the transition state of the gas-phase ligand exchange VOCl3 + SiH2Cl2 → VH(O)Cl2 + SiHCl3, singlet path by ωB97X-D3(BJ) → r(V–Cl) for the bond being broken 2.38 angstrom, breaking-bond V-Cl MBO 0.63, r(Si–H) for the bond being broken 1.63 angstrom, breaking-bond Si-H MBO 0.44, V-H distance (forming bond) 1.71 angstrom, Mayer bond order (MBO) of the V–H bond being formed 0.47